Calculated properties

TiSi3C4 (P3m1, No. 156), Ta_Ti (site 2 of 2), 25% Ta substitution
functional: PBEsol
remark: doubtful
net spin moment of the cell: 0.469 μB
largest spin moment on one atom: 0.089 μB

(110)-oriented C1b MnRhSb surface, 8.5 Å thin film
functional: PBEsol
work function: 4.55 eV

Y2IrCoZn (Imm2)
functional: r2SCAN
density of states within about 0.4 eV of the Fermi level: 0.619 states/eV per atom

Hf4CuGa (P4/mcc), (101) surface, 6.1 Å film
functional: r2SCAN
density of states within about 0.2 eV of the Fermi level: 1.020 states/eV per atom

Ti4HF7 (P-43m)
functional: SevenNet-0 (machine-learned potential)
formation energy: -2.35 eV/atom

Ba2MgP2 (Cmc21, No. 36)
functional: BEEF-vdW
hole mass (harmonic mean over directions): 0.549 m_e

Hf8C4N (R-3m), Bi substituting for Hf (3-fold site), 1 in 16
functional: SevenNet-0 (machine-learned potential)
substitution energy: 2.63 eV

TiBiO4 (Cmcm, No. 63)
functional: SevenNet-0 (machine-learned potential)
volume: 13.6 Å³/atom

MgAg2In (Fm-3m, No. 225)
functional: PET-OMat-S (machine-learned potential)
formation energy: -0.16 eV/atom

HfSnS4 (C2/c), sheet, 1 layer
functional: r²SCAN+D3(BJ)
formation energy: -1.12 eV/atom

WCr8 (I4/mmm), (110) surface, 6.1 Å film
functional: TASK
density of states within about 0.2 eV of the Fermi level: 0.965 states/eV per atom

AgSeF5 (Cc)
functional: r2SCAN
calculated widest gap near the Fermi level: 3.439 eV
calculated gap between filled and empty levels: 3.439 eV

(110)-oriented V4MoPt5 surface (P4/mmm, No. 123), 7.6 Å thin film
functional: r²SCAN+SOC
density of states within about 0.2 eV of the Fermi level: 1.087 states/eV per atom

Zn3GeTe2F6 (C2, No. 5)
functional: SevenNet-0 (machine-learned potential)
bulk modulus: 35 GPa

ScZrN2 (P4/mmm, No. 123), Mo_Sc, 1/8 substitution
functional: PBEsol
substitution energy: 3.48 eV

CaPtSn (P31m, No. 157)
functional: HSE06
density of states within about 0.4 eV of the Fermi level: 0.366 states/eV per atom

V6WMo (Amm2), neutral H interstitial, 32-atom cell
functional: optB88-vdW
density of states within about 0.4 eV of the Fermi level: 1.213 states/eV per atom

VMoSn3Te10 (Cm)
functional: MVS
density of states within about 0.4 eV of the Fermi level: 0.516 states/eV per atom
spin polarisation near the Fermi level: 16.99 %
largest spin moment on one atom: 1.574 μB

BaMg6Ga4 (P-6m2, No. 187), Mg_Ga^{0} (9-fold site), 33-atom host supercell
functional: SCAN+rVV10
density of states within about 0.4 eV of the Fermi level: 0.336 states/eV per atom

BaH2O7Cl2 (C2/c, No. 15), Se_Cl, 1/4 substitution
functional: AM05
net spin moment of the cell: 1 μB
largest spin moment on one atom: 0.195 μB

Hf4S5SeTe2 (Pm, No. 6), 2D form, 1 monolayer
functional: SCAN+rVV10
remark: doubtful
ionization potential: 5.13 eV

C14 TaCo2 (P63/mmc)
functional: PBEsol
density of states within about 0.4 eV of the Fermi level: 1.415 states/eV per atom
largest spin moment on one atom: 0.000 μB

BaYB12 (P4/mmm, No. 123), Vac_B^{0} (site 1 of 3), 28-atom host supercell
functional: r²SCAN+rVV10+SOC
density of states within about 0.4 eV of the Fermi level: 0.175 states/eV per atom

VPt2Se4Te2 (C2/m, No. 12), I_Te, 1/6 substitution
functional: r²SCAN+D3(BJ)
density of states within about 0.4 eV of the Fermi level: 0.367 states/eV per atom
spin polarisation near the Fermi level: 40.21 %
net spin moment of the cell: 5.439 μB
largest spin moment on one atom: 1.886 μB

(110)-oriented Y3Te2Se surface (I4/mmm, No. 139), 8.9 Å thin film
functional: PET-MAD-S 1.6 (machine-learned potential)
surface energy: 0.40 J/m2

(11-20)-oriented IrCo2Ag surface (R-3m, No. 166), 5.3 Å thin film
functional: PBEsol
mean distance to the nearest neighbour: 2.418 Å
distance between the film's outermost nuclei: 4.410 Å
shortest distance between two atoms: 2.283 Å

1T-NbS2 (P-3m1, No. 164)
functional: MN15-L
density of states within about 0.4 eV of the Fermi level: 0.515 states/eV per atom

Sr8Cd2In2SnSi3 (Fmm2, No. 42)
functional: PBEsol
volume: 31.7 Å³/atom

MnCo3B2 (Fmm2, No. 42)
functional: HSE06
density of states within about 0.4 eV of the Fermi level: 0.245 states/eV per atom
spin polarisation near the Fermi level: -26.77 %
largest spin moment on one atom: 3.272 μB

BaAlGa3O7 (P63)
functional: MACE-MPA-0 (machine-learned potential)
formation energy: -2.47 eV/atom

(100)-oriented ZrNbNiSi2 surface (C2/m, No. 12), 8.7 Å thin film
functional: PBEsol
density of states within about 0.2 eV of the Fermi level: 0.739 states/eV per atom

La2CoZnBi (P4/mmm, No. 123)
functional: HSE06
density of states within about 0.4 eV of the Fermi level: 0.304 states/eV per atom